First-principles data

At the a mean-field microkinetic model on rev-vdW-DF2 (worse than guessing on published processes) level, the thermal ALD cycle Ru(CO)$_5$ / purge / N$_2$H$_4$ / purge for Ru on Ru(0001) (doses: 10 Pa for 2 s then 100 Pa for 10 s, with 5 s purges) (remark: this model missed its lab check; the model has no sink for the precursor's carbon, so any that stays limits growth; unlimited, CVD-like growth from an endless supply of gas) shows a net Ru growth per cycle (100 °C) of 2.8 atoms/nm².